Simulation summary

Cs₂RuF₆ (space group No. 225) by LDA => net magnetization 0.22 μB per atom